Sr2ZrTaO6 (space group C2/m), (001) surface, ending in half a plane of Ta over 2 O
functional: r²SCAN
work function: 2.5 eV